First-principles data

Ca3N2 in R-3c by r²SCAN → Bader partial charge averaged over Ca sites 1.38 e, Bader partial charge averaged over N sites -2.07 e
C16H14N3O4Re in #4 by r2SCAN+rVV10 → Bader partial charge averaged over N sites -1.11 e, Bader partial charge averaged over H sites 0.07 e, Bader partial charge averaged over Re sites 1.66 e, Bader partial charge averaged over C sites 0.32 e, Bader partial charge averaged over O sites -1.12 e